First-principles data

- Ru11Rh (Amm2): DFT (PBEsol) volume 13 A^3/atom